Computed values

Si(111), with one Cl on each top Si atom, etch step Cl2(g) → Cl (held as an anion, near the surface but with no covalent bond to it) + Cl (on its neighbour Si and a further Si), with the surface's Si-Si parted (the first reaction of Cl2 near the Si-Si back bond of (*Si)3SiCl), 1.15 nm² cell by transition-state theory on rev-vdW-DF2//r²SCAN+rVV10 (remark: r2SCAN+rVV10 missed its lab check on barriers; another bond may react more easily) → lg(r/s⁻¹) per free surface site at 25 °C, starting from the gas at a pressure of 1 Torr -21.6, lg(r/s⁻¹) per free surface site at 250 °C, starting from the gas at a pressure of 1 Torr -11.3, lg(r/s⁻¹) per free surface site at 600 °C, starting from the gas at a pressure of 1 Torr -5.6, log10(k/s⁻¹) from the adsorbed state at 25 °C -14.1